- amorphous SiO2 with 4.1 OH per nm², reaction Mo(CO)6 → Mo(CO)5* + CO at a full inhibitor layer of acetic acid (bound by AcOH + OH* → C2H3O2* + H2O; 3.4 per nm²), 1.45 nm² cell: ωB97M-V//r²SCAN+rVV10 (remark: not checked against measurements; one patch of a glass that a learned potential made; the slab has a lower form) ETS − E(separated reactants) 0.57 eV, activation barrier from the adsorbed state 1.32 eV, transition-state energy difference between the inhibited and uninhibited surfaces (inhibited − uninhibited, each at its best site) 0.36 eV, ΔE_rxn (separated reactants → adsorbed products) 0.17 eV, reaction energy from the separated reactants to the separated products 0.41 eV
- clean Ru(0001) surface, reaction RuO4 → RuO4* (between the inhibitors) at a full inhibitor layer of CF3COOH (bound by CF3COOH → C2O2F3* + ½ H2; 6.3 per nm²), less one molecule per cell,, in-plane cell area 1.57 nm²: rev-vdW-DF2//r²SCAN+rVV10 (remark: not checked against measurements; the inhibitors move aside, over an unknown barrier; the top may be a constrained point on the way into the layer) ETS − E(separated reactants) 0.88 eV, activation barrier from the adsorbed state 1.06 eV